Computed values

Q: What does DFT (r2SCAN) give for an O atom (bonded to 3 Ga; 3.38 Å from the defect) at interstitial H (charge +1; as a hydroxyl; nearest metals Ga at 2.4 Å, Zn at 2.6 Å, Ga at 2.6 Å, In at 2.7 Å and In at 2.7 Å) in InGaZnO4 (amorphous, quench rate = 270 K/ps) (remark: such values missed their lab check; a learned potential made the glass)?
A: The ¹⁷O quadrupolar coupling constant C_Q is 3.85 MHz and the η (EFG) is 0.61.